DFT results

Q: What does rev-vdW-DF2 give for an Y substitutional on Sr in tetragonal SrCa2Cu2 (#127) (1 of 6 replaced) (remark: doubtful: it includes the strain energy of another functional's geometry)?
A: The ΔE_sub is -0.19 eV.

Task: estimate the TM result for an Ag substitutional on In in rocksalt indium monoarsenide (1 of 16 replaced) (remark: doubtful: it includes the strain energy of another functional's geometry).
Answer: ΔE_sub 0.86 eV

Task: estimate the optB88-vdW result for a Bi substitutional on Ta in triclinic Ta2Pt3S2Se8 (#2) (1 of 4 replaced) (remark: doubtful: it includes the strain energy of another functional's geometry).
Answer: ΔE_sub 2.43 eV

Task: estimate the DFT (r2SCAN) result for Cd substituting for In in InAl5PAs5 (P3m1) (1 in 4).
Answer: ΔE_sub 0.73 eV

Q: What does PET-OMat-S (machine-learned potential) give for a substitutional W atom in fcc zirconium (1 of 27 replaced)?
A: The ΔE_sub is 1.22 eV.

Q: What does optB86b-vdW give for a W substitutional on As (6-fold site) in alpha-arsenic(III) telluride (#12) (1 of 12 replaced) (remark: doubtful: it includes the strain energy of another functional's geometry)?
A: The ΔE_sub is 1.38 eV.

Task: estimate the PET-OMAD-S+D3(BJ) (machine-learned potential) result for an Al substitutional on Hg (site 1 of 3) in trigonal MgHg3Zn2Te6 (#156) (1 of 9 replaced).
Answer: ΔE_sub -0.55 eV

Q: What does r²SCAN+rVV10 give for Re substituting for Mn in MnAl12 (Im-3) (1 in 4)?
A: The ΔE_sub is -0.83 eV.

Q: What does optB86b-vdW give for a Ga substitutional on Al (site 2 of 7) in rhombohedral InAl7As8 (#160) (1 of 21 replaced) (remark: doubtful: it includes the strain energy of another functional's geometry)?
A: The ΔE_sub is 0.39 eV.

Q: What does MS0 give for a Pb substitutional on Bi in tetragonal In4BiTe2 (#141) (1 of 4 replaced) (remark: doubtful: it includes the strain energy of another functional's geometry)?
A: The ΔE_sub is 0.17 eV.

Q: What does hybrid DFT (HSE06) give for an In substitutional on Ir in tetragonal Sc2IrAg (#123) (1 of 8 replaced)?
A: The ΔE_sub is 1.14 eV.

Q: What does DFT (r2SCAN) give for a Rh substitutional on Co in tetragonal MgLa2Co2 (#127) (1 of 12 replaced) (remark: doubtful: the cells may be in different spin or electronic states, so their differences needn't come from the stated change)?
A: The ΔE_sub is -3.79 eV.

Task: estimate the PET-OMAD-S (machine-learned potential) result for a Pb substitutional on Ga (8-fold site) in orthorhombic La2Pt4PdGa3 (#21) (1 of 9 replaced).
Answer: ΔE_sub 0.64 eV

Task: estimate the mBEEF result for a Zr substitutional on Sc in rhombohedral Sc2SbTe (#166) (1 of 14 replaced) (remark: doubtful: it includes the strain energy of another functional's geometry).
Answer: ΔE_sub 1.06 eV

Task: estimate the r²SCAN+SOC result for Pb substituting for Mg in Mg2Pd5Al (Pbam) (1 in 8) (remark: doubtful: it includes the strain energy of another functional's geometry).
Answer: ΔE_sub 1.54 eV

Task: estimate the DFT (r2SCAN) result for an Al substitutional on Si (site 2 of 3) in trigonal SnGe12Si3 (#156) (1 of 9 replaced).
Answer: ΔE_sub 0.11 eV